Calculated properties

CaTa2O6 [C2/m] by SevenNet-l3i5 (machine-learned potential) => shear modulus (Hill average) 48.96 GPa, Young's modulus (Hill average) 125.4 GPa, Poisson's ratio (Hill average) 0.281, longitudinal speed of sound in a polycrystal 4.979 km/s, transverse speed of sound in a polycrystal 2.750 km/s, elastic Debye temperature 376.8 K
VIr2Zn [P4/mmm], at 4 GPa by HSE06 hybrid DFT (remark: without LO-TO splitting) => top optical phonon 311 cm⁻¹